Calculated properties

Crystal, System, Functional, Remark, "Maximum deposition temperature within the ALD window, scanned from 50 to 400 °C [°C]"
Cu(acac)2/N2O thermal ALD process for Cu on Cu(111), "doses: 10 Pa for 2 s then 100 Pa for 10 s, with 5 s purges, acac: acetylacetonate", a mean-field microkinetic model on optB88-vdW//rev-vdW-DF2 (worse than guessing on published processes), "this model missed its lab check; the precursor already loosens a ligand as it lands; the model has no sink for the precursor's carbon, so any that stays limits growth; no sign that the precursor is stable; saturation is unsure, as dense layers rebuild the surface", 350
"thermal ALD of Ir on Ir(100) from Ir(CH2CHCH2)3, then H2O", "doses: 10 Pa for 2 s then 100 Pa for 10 s, with 5 s purges", a mean-field microkinetic model on r2SCAN+rVV10//rev-vdW-DF2 (worse than guessing on published processes), "this model missed its lab check; the model has no sink for the precursor's carbon, so any that stays limits growth; no sign that the precursor is stable", 400